Calculated properties

## amorphous ternary oxide containing indium and gallium in a mole ratio of 2 to 1, O atom (bonded to 3 In and 1 Ga at 1.86 to 2.39 Å), defect-free, quenched sample 8
HSE06 on r²SCAN geometries results
remark: such values missed their lab check; a learned potential made the glass
C_Q(¹⁷O): 3.87 MHz

## amorphous ternary oxide containing gallium and zinc in a mole ratio of 5 to 1, O atom (bonded to 3 Ga; 3.22 Å from the defect) at an O vacancy (charge +2; the missing O was bonded to 3 Ga; nearest metals Ga at 1.9 Å, Ga at 2.2 Å, Ga at 2.3 Å, Ga at 3.0 Å and Ga at 3.5 Å)
HSE06 on r²SCAN geometries results
remark: such values missed their lab check; a learned potential made the glass
C_Q(¹⁷O): 6.81 MHz

## amorphous In-Ga-Zn-O (In:Ga:Zn = 5:1:6), O atom (bonded to 3 In; 2.35 Å from the defect) at interstitial H (charge -1; as a hydroxyl; nearest metals Zn at 2.4 Å, Zn at 2.4 Å, In at 2.6 Å, In at 2.7 Å and Ga at 3.1 Å)
HSE06 on r²SCAN geometries results
remark: such values missed their lab check; a learned potential made the glass; it may ionize in a larger cell; metals trap two of the electrons, and in HSE06 such forms are almost never as stable as charge +1
C_Q(¹⁷O): 4.92 MHz

## amorphous ternary oxide containing indium and zinc in a mole ratio of 5 to 1, O atom (bonded to 3 In and 1 Zn; 2.74 Å from the defect) at an O vacancy holding one H (charge +1; as H on metal; the missing O was bonded to 2 In and 1 Zn; nearest metals Zn at 1.9 Å, In at 2.2 Å, In at 2.6 Å, Zn at 2.7 Å and In at 3.3 Å)
r2SCAN results
remark: such values missed their lab check; a learned potential made the glass; includes a lasting rearrangement of the glass
C_Q(¹⁷O): 2.19 MHz
quadrupolar asymmetry: 0.22

## amorphous In-Ga-Zn-O (In:Ga:Zn = 3:1:1), O atom (neighbours Ga at 1.84 Å (which has 4 O), Ga at 1.86 Å (4 O), In at 2.13 Å (5 O); 2.41 Å from the defect) at an O vacancy (charge +2; the missing O was bonded to 2 In and 1 Ga; nearest metals Ga at 2.1 Å, In at 2.2 Å, In at 2.3 Å, In at 3.1 Å and Zn at 3.4 Å)
r2SCAN results
remark: such values missed their lab check; a learned potential made the glass
C_Q(¹⁷O): 5.21 MHz
quadrupolar asymmetry: 0.08

## amorphous ternary oxide containing indium and gallium in a mole ratio of 3 to 1, O atom (bonded to 1 In and 2 Ga; to 2 In and 1 Ga without the defect; 2.36 Å from the defect) at an O vacancy (charge +2; the missing O was bonded to 2 In and 1 Ga; nearest metals In at 2.3 Å, Ga at 2.3 Å, In at 2.4 Å, Ga at 3.2 Å and In at 3.4 Å)
LAK on r²SCAN geometries results
remark: such values missed their lab check; a learned potential made the glass; includes a lasting rearrangement of the glass
C_Q(¹⁷O): 5.31 MHz

## amorphous In-Ga-Zn oxide (In:Ga:Zn = 1:4:1), O atom (bonded to 3 Ga at 1.84 to 2.13 Å), defect-free, quenched sample 8
r2SCAN results
remark: such values missed their lab check; a learned potential made the glass
C_Q(¹⁷O): 6.03 MHz
quadrupolar asymmetry: 0.38

## amorphous ternary oxide containing indium and gallium in a mole ratio of 1 to 1, O atom (bonded to 2 In and 1 Ga at 1.87 to 2.19 Å), defect-free, quenched sample 7
r2SCAN results
remark: such values missed their lab check; a learned potential made the glass
C_Q(¹⁷O): 4.77 MHz
quadrupolar asymmetry: 0.69

## amorphous ternary oxide containing indium and zinc in a mole ratio of 1 to 2, O atom (neighbours Zn at 1.95 Å (which has 4 O), Zn at 2.00 Å (4 O), In at 2.10 Å (5 O), Zn at 2.45 Å (3 O); 3.34 Å from the defect) at an O vacancy (charge 0; the missing O was bonded to 1 In and 2 Zn; nearest metals Zn at 1.6 Å, Zn at 1.6 Å, In at 1.9 Å, Zn at 3.3 Å and Zn at 3.4 Å)
r2SCAN results
remark: such values missed their lab check; a learned potential made the glass
C_Q(¹⁷O): -1.22 MHz
quadrupolar asymmetry: 0.66

## amorphous Ga-Zn oxide (Ga:Zn = 1:2), O atom (bonded to 3 Ga at 1.83 to 1.88 Å), defect-free, quenched sample 3
HSE06 on r²SCAN geometries results
remark: such values missed their lab check; a learned potential made the glass
C_Q(¹⁷O): 5.42 MHz

## amorphous In-Ga-Zn oxide (In:Ga:Zn = 2:1:3), O atom (bonded to 3 In at 2.05 to 2.08 Å), defect-free, quenched sample 5
r2SCAN results
remark: such values missed their lab check; a learned potential made the glass
C_Q(¹⁷O): 5.76 MHz
quadrupolar asymmetry: 0.10

## amorphous In-Ga-Zn oxide (In:Ga:Zn = 1:1:4), O atom (bonded to 1 In and 3 Zn; 2.75 Å from the defect) at an O vacancy (charge +2; the missing O was bonded to 1 Ga and 2 Zn; nearest metals Zn at 2.1 Å, Zn at 2.3 Å, Ga at 2.9 Å, Zn at 3.1 Å and Zn at 3.2 Å)
HSE06 on r²SCAN geometries results
remark: such values missed their lab check; a learned potential made the glass
C_Q(¹⁷O): -1.09 MHz

## amorphous ternary oxide containing indium and gallium in a mole ratio of 1 to 2, O atom (bonded to 2 In and 1 Ga at 1.81 to 2.20 Å), defect-free, quenched sample 6
r2SCAN results
remark: such values missed their lab check; a learned potential made the glass
C_Q(¹⁷O): 5.55 MHz
quadrupolar asymmetry: 0.13

## amorphous ternary oxide containing gallium and zinc in a mole ratio of 1 to 5, O atom (bonded to 3 Zn; 3.19 Å from the defect) at interstitial H (charge -1; as H on metal; nearest metals Zn at 1.6 Å, Zn at 1.8 Å, Zn at 3.1 Å, Zn at 3.2 Å and Ga at 3.3 Å)
LAK on r²SCAN geometries results
remark: such values missed their lab check; a learned potential made the glass; usually not the lowest form at this charge
C_Q(¹⁷O): 4.56 MHz

## amorphous In-Ga-Zn-O (In:Ga:Zn = 1:1:2), O atom (bonded to 2 In and 2 Zn; to 2 In and 1 Zn without the defect; 3.96 Å from the defect) at an O vacancy holding two H (charge +2; as one H on metal and a hydroxyl; the missing O was bonded to 2 In and 2 Zn; nearest metals Zn at 1.9 Å, In at 2.2 Å, In at 2.5 Å, Zn at 2.6 Å and Ga at 3.3 Å)
HSE06 on r²SCAN geometries results
remark: such values missed their lab check; a learned potential made the glass
C_Q(¹⁷O): 2.17 MHz

## low-density amorphous InGaZnO4 (5.24 g/cm³), O atom (bonded to 1 In and 2 Ga; 2.70 Å from the defect) at an O vacancy (charge +2; the missing O was bonded to 1 In, 1 Ga and 1 Zn; nearest metals Zn at 1.8 Å, In at 2.3 Å, Ga at 2.5 Å, Ga at 3.5 Å and In at 4.0 Å)
LAK on r²SCAN geometries results
remark: such values missed their lab check; a learned potential made the glass; includes a lasting rearrangement of the glass
C_Q(¹⁷O): 4.24 MHz

## amorphous In-Ga-Zn oxide (In:Ga:Zn = 2:1:2), O atom (bonded to 2 In, 1 Ga and 1 Zn; 3.63 Å from the defect) at interstitial H (charge -1; as a hydroxyl; nearest metals Zn at 2.4 Å, In at 2.5 Å, Zn at 2.6 Å, Zn at 3.0 Å and In at 3.0 Å)
LAK on r²SCAN geometries results
remark: such values missed their lab check; a learned potential made the glass; it may ionize in a larger cell; metals trap two of the electrons, and in HSE06 such forms are almost never as stable as charge +1; includes a lasting rearrangement of the glass
C_Q(¹⁷O): 2.39 MHz

## amorphous In-Zn oxide (In:Zn = 1:5), O atom (bonded to 1 In and 3 Zn at 1.97 to 2.11 Å), defect-free, quenched sample 4
r2SCAN results
remark: such values missed their lab check; a learned potential made the glass
C_Q(¹⁷O): 3.21 MHz
quadrupolar asymmetry: 0.56

## amorphous In-Ga-Zn-O (In:Ga:Zn = 10:1:1), O atom (bonded to 3 In; 3.67 Å from the defect) at an O vacancy (charge 0; the missing O was bonded to 4 In; nearest metals In at 1.8 Å, In at 2.0 Å, In at 2.4 Å, In at 2.7 Å and In at 3.9 Å)
HSE06 on r²SCAN geometries results
remark: such values missed their lab check; a learned potential made the glass
C_Q(¹⁷O): 4.35 MHz

## amorphous In-Ga-Zn-O (In:Ga:Zn = 3:2:1), O atom (bonded to 3 In and 1 Zn; 2.97 Å from the defect) at an O vacancy (charge 0; the missing O was bonded to 2 In, 1 Ga and 1 Zn; nearest metals Ga at 1.5 Å, In at 2.1 Å, In at 2.6 Å, Zn at 2.9 Å and Zn at 3.0 Å)
HSE06 on r²SCAN geometries results
remark: such values missed their lab check; a learned potential made the glass
C_Q(¹⁷O): -3.93 MHz

## amorphous ternary oxide containing indium and zinc in a mole ratio of 2 to 1, O atom (bonded to 1 In and 3 Zn; 3.11 Å from the defect) at an O vacancy (charge +2; the missing O was bonded to 1 In and 3 Zn; nearest metals Zn at 1.9 Å, Zn at 2.3 Å, Zn at 2.4 Å, In at 2.5 Å and In at 3.3 Å)
HSE06 on r²SCAN geometries results
remark: such values missed their lab check; a learned potential made the glass
C_Q(¹⁷O): 2.77 MHz

## amorphous ternary oxide containing gallium and zinc in a mole ratio of 2 to 1, O atom (bonded to 3 Ga at 1.86 to 1.90 Å), defect-free, quenched sample 7
HSE06 on r²SCAN geometries results
remark: such values missed their lab check; a learned potential made the glass
C_Q(¹⁷O): 5.85 MHz

## amorphous In-Ga-Zn-O (In:Ga:Zn = 1:2:1), O atom (neighbours Ga at 1.83 Å (which has 4 O), Ga at 1.85 Å (5 O), Zn at 1.97 Å (4 O), Ga at 2.31 Å (4 O); 3.03 Å from the defect) at an O vacancy (charge 0; the missing O was bonded to 1 In and 2 Ga; nearest metals Ga at 1.5 Å, Ga at 1.6 Å, In at 2.3 Å, Zn at 2.9 Å and Zn at 2.9 Å)
HSE06 on r²SCAN geometries results
remark: such values missed their lab check; a learned potential made the glass
C_Q(¹⁷O): -2.89 MHz
quadrupolar asymmetry: 0.37

## amorphous ternary oxide containing indium and gallium in a mole ratio of 1 to 5, O atom (bonded to 3 Ga; 3.29 Å from the defect) at an O vacancy holding one H (charge -1; as H on metal; the missing O was bonded to 3 Ga; nearest metals Ga at 1.8 Å, Ga at 1.8 Å, Ga at 2.0 Å, Ga at 3.3 Å and Ga at 3.6 Å)
r2SCAN results
remark: such values missed their lab check; a learned potential made the glass; metals trap two of the electrons, and in HSE06 such forms are almost never as stable as charge +1
C_Q(¹⁷O): 4.21 MHz
quadrupolar asymmetry: 0.29

## amorphous In-Ga-Zn-O (In:Ga:Zn = 2:3:1), O atom (bonded to 1 In and 2 Ga at 1.84 to 2.13 Å), defect-free, quenched sample 6
r2SCAN results
remark: such values missed their lab check; a learned potential made the glass
C_Q(¹⁷O): 6.27 MHz
quadrupolar asymmetry: 0.52

## amorphous In-Ga-Zn-O (In:Ga:Zn = 1:3:6), O atom (bonded to 3 Zn; 3.11 Å from the defect) at an O vacancy holding one H (charge -1; as H on metal; the missing O was bonded to 2 Ga and 1 Zn; nearest metals Ga at 1.7 Å, Zn at 1.9 Å, Ga at 2.5 Å, Zn at 3.2 Å and Ga at 3.3 Å)
r2SCAN results
remark: such values missed their lab check; a learned potential made the glass; it may ionize in a larger cell; metals trap two of the electrons, and in HSE06 such forms are almost never as stable as charge +1
C_Q(¹⁷O): 4.60 MHz
quadrupolar asymmetry: 0.33

## amorphous ternary oxide containing indium and zinc in a mole ratio of 1 to 3, O atom (bonded to 1 In and 2 Zn at 1.93 to 2.09 Å), defect-free, quenched sample 7
r2SCAN results
remark: such values missed their lab check; a learned potential made the glass
C_Q(¹⁷O): -3.40 MHz
quadrupolar asymmetry: 0.56

## amorphous In-Zn oxide (In:Zn = 1:1), O atom (bonded to 3 In and 1 Zn at 1.93 to 2.29 Å), defect-free, quenched sample 7
HSE06 on r²SCAN geometries results
remark: such values missed their lab check; a learned potential made the glass
C_Q(¹⁷O): 2.36 MHz

## amorphous ternary oxide containing gallium and zinc in a mole ratio of 1 to 1, O atom (bonded to 1 Ga and 3 Zn at 1.83 to 2.09 Å), defect-free, quenched sample 6
HSE06 on r²SCAN geometries results
remark: such values missed their lab check; a learned potential made the glass
C_Q(¹⁷O): -3.50 MHz